[r²SCAN] tetragonal SrAu2ZnSn(1 1 2) surface [I-4m2], Au-terminated, with SrZnSn beneath: electron work function = 3.8 eV
[r²SCAN] orthorhombic V3GaN(0 1 0) surface [Cmcm], Ga-terminated, with 2 V beneath: electron work function = 4.6 eV
[r²SCAN] orthorhombic LiCaSi2(0 0 1) surface [Pnma], Si-terminated, with Ca beneath: electron work function = 3.5 eV
[r²SCAN] hexagonal Y5Ge3(0001) surface [P6_3/mcm], Y3Ge3-terminated, with 2 Y beneath: electron work function = 3.7 eV
[r²SCAN] cubic DyCu4Au(1 1 0) surface [F-43m], terminated by a half layer of Cu, with DyCu2Au beneath: electron work function = 4.2 eV
[r²SCAN] tetragonal Pt2ZnAl(1 0 1) surface [P4/mmm], Pt-terminated, with Al beneath: electron work function = 4.8 eV
[r2SCAN+rVV10] antiperovskite Sr3PbO(1 1 1) surface [Pm-3m], terminated by a half layer of O, with Sr3Pb beneath: electron work function = 3.2 eV
[r²SCAN] CaCo2Ge2 [I4/mmm], (001) surface, ending in Ca over Ge: electron work function = 2.7 eV
[r²SCAN] orthorhombic Tb2Ni2In(1 1 0) surface [Cmmm], terminated by a half layer of In, with Ni beneath: electron work function = 3.9 eV
[r²SCAN] hexagonal Ta4Zn3(10-10) surface [P6/mmm], Ta2Zn-terminated, with Ta beneath: electron work function = 4.3 eV
[r²SCAN] tetragonal Sc5MgCo4(1 0 0) surface [P4/mmm], terminated by 5 Sc, with MgCo4 beneath: electron work function = 3.4 eV
[r²SCAN] cubic MnPt7(1 1 0) surface [Fm-3m], MnPt3-terminated, with 4 Pt beneath: electron work function = 4.8 eV